First-principles data

According to DFT (r2SCAN), an O vacancy near the interface of amorphous SiO2 on amorphous InGaZnO4 (model 2) (0.5 Å into the amorphous InGaZnO4 from interface 2, at a site bonded to 2 In + 1 Si) (remark: one site in one model; one charge is only metastable; the defect moves or rebonds away from this site; not converged with the cell's size; a lower structure may be missing; the same calculation in HSE06 missed its lab check) has a (+2/+1) charge transition level above the VBM of amorphous InGaZnO₄ of 3.50 eV.